Task: estimate the r²SCAN result for monoclinic InNi2Er4Ge4 in No. 12.
Answer: compression modulus 100 GPa

Task: estimate the r²SCAN result for hexagonal Ga3Ru2Mg3 in No. 189.
Answer: heat of formation -0.20 eV per atom

Q: What does r²SCAN give for cubic SnAgLi2 in No. 216?
A: The compression modulus is 52 GPa.

Q: What does r²SCAN give for tetragonal PtMg2BaSi in No. 107?
A: The reflectance dip wavelength is 440 nm and the minimum reflectance of the dip is 46 %.

Task: estimate the r²SCAN result for Pd9PtSb2 in P4/mmm.
Answer: CIELAB lightness 84, CIE a* -1, b* 1 and CIE 1976 a,b chroma 2

Q: What does r²SCAN give for rhombohedral HfDy3Na3S8 in No. 166?
A: The electron band mass is 0.66 mₑ.

Q: What does r²SCAN give for tetragonal SnPt7Sb2 in No. 139?
A: The ⟨q_Bader⟩(Pt) is -0.46 e, the ⟨q_Bader⟩(Sn) is 1.23 e and the ⟨q_Bader⟩(Sb) is 0.98 e.

Task: estimate the r2SCAN + spin-orbit coupling result for monoclinic FrHBr2 in No. 15.
Answer: magnitude of the valence-band spin splitting 0.00 meV, α (VB spin splitting) 0.00 eV Å, conduction-electron spin splitting 0.00 meV and coefficient α of the linear-in-k spin splitting in the conduction band 0.00 eV Å

Q: What does r2SCAN+rVV10 give for orthorhombic GeTe?
A: The germanium 4s occupation number per atom is 1.9, the DOS-weighted average of E − E_VBM over occupied Ge 4s states is -7.65 eV, the germanium 4p occupation number per atom is 2.2, the tellurium 5s occupation number per atom is 1.8, the DOS-weighted average of E − E_VBM over occupied Te 5s states is -11.60 eV and the tellurium 5p occupation number per atom is 4.1.

Q: What does r2SCAN+rVV10 give for tetragonal ordered SrSe0.5S0.5 in No. 123?
A: The electron DOS effective mass is 0.89 mₑ, the 300 K effective density of conduction-band states N_C is 2.1e+19 per cm³, the energy separation to the next conduction band is 0.00 eV, the effective mass of holes is 0.85 mₑ, the effective hole mass for density of states calculations is 1.7 mₑ and the valence-band effective DOS at room temperature is 5.6e+19 per cm³.

Q: What does r2SCAN+rVV10 give for monoclinic TlNF in No. 14?
A: The mean Bader basin volume V_Bader of Tl is 30.7 Å^3, the mean Bader basin volume V_Bader of N is 19.3 Å^3 and the mean Bader basin volume V_Bader of F is 14.3 Å^3.

Q: What does r²SCAN give for rhombohedral Rh2Cr2N in No. 166?
A: The heat of formation is -0.30 eV per atom.

Q: What does r²SCAN give for monoclinic ordered ZrGe0.25Si0.75 in No. 6?
A: The volume-normalized absorption cross section of a small nanosphere in water (400–700 nm) is 14 μm²/μm³ and the volume-normalized absorption cross section of a small nanosphere in water (700–1350 nm) is 5.0 μm²/μm³.

Q: What does r2SCAN+rVV10 give for Cs2Sc2USe6 in C2/m?
A: The cesium 5p occupation number per atom is 6.0, the DOS-weighted average of E − E_VBM over occupied Cs 5p states is -9.06 eV, the scandium 3d occupation number per atom is 1.6, the uranium 6d occupation number per atom is 2.4, the uranium 5f occupation number per atom is 2.9 and the DOS-weighted average of E − E_VBM over occupied U 5f states is -0.63 eV.

Q: What does r²SCAN give for tetragonal CoSmSi in No. 129?
A: The optical reflectivity R at 450 nm is 38 %, the optical reflectivity R at 550 nm is 48 %, the optical reflectivity R at 633 nm is 46 % and the optical reflectivity R at 650 nm is 46 %.

Q: What does r²SCAN give for rhombohedral Mg9LaBa2 in No. 166?
A: The Ba 5d partial density of states at the Fermi level per eV per Ba atom is 1.42, the La 5d partial density of states at the Fermi level per eV per La atom is 1.76 and the La 4f partial density of states at the Fermi level per eV per La atom is 0.17.

Task: estimate the r²SCAN result for hexagonal Al5ZnBa5 in No. 187.
Answer: Drude plasma frequency 1.36 eV, r.m.s. Fermi speed 2.12 ×10⁵ m/s, interconnect figure of merit ρλ 62.6 ×10⁻¹⁶ Ω m², minimum plasma frequency 1.00 eV, maximum Drude plasma frequency 1.51 eV and electrical resistivity times electron mean free path (ρ·λ) for transport along the best axis 54.3 ×10⁻¹⁶ Ω m²

Task: estimate the r²SCAN result for cubic RuMn2Si in No. 216.
Answer: Drude plasma frequency 2.43 eV, r.m.s. Fermi speed 2.25 ×10⁵ m/s and interconnect figure of merit ρλ 20.9 ×10⁻¹⁶ Ω m²

Q: What does r²SCAN give for Sr4CaAg in P4/mmm?
A: The compression modulus is 16 GPa.

Q: What does r²SCAN give for orthorhombic NbTi in No. 51?
A: The cell volume per atom is 17.7 Å^3/atom.

Q: What does r²SCAN give for monoclinic V2AgLiO4F4 in No. 13?
A: The elastic constant C46 is -0.5 GPa.

Task: estimate the r²SCAN result for tetragonal Pt5MnSb in No. 123.
Answer: ε_1 at 633 nm -5.6 and ε_2 at 633 nm 34

Task: estimate the r²SCAN result for FeB-type CuLa.
Answer: ⟨q_Bader⟩(La) 1.08 e and ⟨q_Bader⟩(Cu) -1.08 e

Q: What does r2SCAN+rVV10 give for monoclinic NpNaRb2Se4 in No. 10?
A: The heat of formation is -1.40 eV per atom.